Simulation summary

Task: estimate the RPBE result for the migration of a lattice Mo atom into a neighboring V_Mo site in Al8Mo3 (#12) (3.33 Å jump with fractional vector -0.19, 0, -0.32, from the 4i Mo site to an equivalent one, cell with β = 101°) (remark: not checked against measurements).
Answer: migration barrier 3.28 eV

Q: What does HSE06 ΔSCF on r2SCAN+rVV10 geometries give for a C atom (bonded to H and 2 N; C-N 1.33 to 1.35 Å) of intact adsorbed 1,2,4-triazole on amorphous HfO2 with 6.7 OH per nm² (coverage 0.84 per nm²) (remark: its lab check passed, but had no case like this; one small patch, and a learned potential made the glass; less sure, as electrons probably drifted into a level that the hole pulls down)?
A: The C 1s XPS peak position on a binding-energy scale zeroed at the adsorbate-free surface's vacuum level and calibrated with one measured line is 291.41 eV.

Q: What does optB88-vdW//r2SCAN+rVV10 give for the reaction O-H* + SiMe2(NMe2)2 → O-SiMe2(NMe2)* + HNMe2 (SiMe2(NMe2)2 = bis(dimethylamino)dimethylsilane) on methylated amorphous SiO2 (a model of SiOCH), with 2.8 Si-CH3 and 1.4 OH per nm² (1.45 nm² cell) (remark: not checked against measurements; one patch of a glass that a learned potential made; the slab may have a lower form)?
A: The reaction energy before product desorption, relative to the separated reactants is -1.78 eV, the net reaction energy with reactants and products at infinite separation is -1.20 eV and the E_des of the gaseous product is 0.57 eV.

Q: What does PBE0-D3(BJ)//ωB97X-D3(BJ) give for fragmentation of a free PdI molecule into atomic palladium and the I⁻ anion upon electron capture (remark: not checked against measurements; includes a large, rough spin-orbit shift)?
A: The thermodynamic energy threshold E_thr at 0 K is -0.77 eV.